Computed values

## AlInN2 (P4/mmm)
r²SCAN results
remark: doubtful: it includes the strain energy of another functional's geometry
mixing energy relative to AlN and InN in the Fm-3m structure: 322.1 meV atom⁻¹

## ordered Al0.25In0.75N (Pm-3m)
r²SCAN+D3(BJ) results
remark: doubtful: it includes the strain energy of another functional's geometry
mixing energy relative to AlN and InN in the Fm-3m structure: 213.0 meV atom⁻¹

## ordered Al0.75In0.25N (Pm-3m)
GGA-PBE results
mixing energy relative to AlN and InN in the Fm-3m structure: 264.7 meV atom⁻¹